Simulation summary

HSE06 predicts that hexagonal Cd(SH)Br [P6_3mc] has a calculated smallest direct band-gap energy Eg,dir of 3.69 eV.
r2SCAN+rVV10 predicts that trigonal YCdPSe [P3m1] has an E_form of -1.28 eV/atom.
r2SCAN+rVV10 gives tetragonal La6Co11Ga3 [I-42m] a highest magnetic moment on any atom of 1.86 μB, a magnetisation μ0M of 0.51 T, an unsigned degree of spin polarisation at EF of 28 % and an energy change from FM to the most stable non-FM ordering of 7 meV per magnetic atom.
HSE06+D3 predicts that rhombohedral GaGeSe [R-3m] has a total magnetic moment per atom of 0.00 μB/atom.
r2SCAN predicts that a (130)-oriented orthorhombic La4GeN2 surface [Cmcm] has a WF of 2.55 eV.
r2SCAN+rVV10 predicts that Na3Zn2AuO3 [P-62m] has a calculated E_gap of 1.04 eV.
r2SCAN gives a neutral nitrogen vacancy in trigonal TiSnB2O3N2 [P312] a change in net magnetic moment per vacancy of 1 μB.
r2SCAN gives Hf26Fe [I23] an E_form of 0.07 eV/atom.
r2SCANh gives monoclinic Pb7CuTi15NbO40 [Cm] a V/N of 13.7 A^3/atom.
r2SCAN predicts that Yb2TaN3 [C2/c] has a total magnetic moment per atom of 0.00 μB/atom.
r2SCAN gives rhombohedral GeSb(PO4)3 [R-3] a total magnetic moment per atom of 0.00 μB/atom.
r2SCANh gives tetragonal Mg15Hf16GeN32 [P-4m2] a density of 8.65 g/cm³ and a signed distance to the hull of all other phases (positive above) of 46 meV per atom.
r2SCAN gives florenskyite (TiFeP) a K0 of 168 GPa.
LDA predicts that an interstitial hydrogen atom in hexagonal Ni2GeAs [P-6m2] has a H binding energy (one added atom) of -0.57 eV, a volume change on inserting one H atom of 3.9 Å3 and a change in the cell's net magnetic moment due to a single hydrogen interstitial of 0.00 μB.
r2SCAN predicts that Si5P3H [R3m] has a density of 2.09 g/cm³, a signed distance to the hull of all other phases (positive above) of 41 meV per atom and an atomization energy per atom of 4.06 eV/atom.
r2SCAN gives MgCrPt4 [P4/mmm] a K0 of 196 GPa.